Crystal & System & Theory & Remark & Harmonic vibrational frequency (intensity-weighted average) [cm-1] \\
\hline
amorphous SiO2 with 4.1 OH per nm² & band of the antisymmetric C-H stretch of CH3 bonded to C (2 modes per cell) at the reacting site after the step (O)2Hf(NEtMe)2* + H2O → (O)2Hf(NEtMe)(OH)* + HNEtMe (earlier: Hf(NEtMe)4 binds at O-H and loses NEtMe as HNEtMe, then the grafted group loses NEtMe as HNEtMe to another O-H), 1.5 nm² cell & PBEsol & such values missed their lab check in r2SCAN+rVV10; one small patch, and a learned potential made the glass; the product may have lower forms & 3032 \\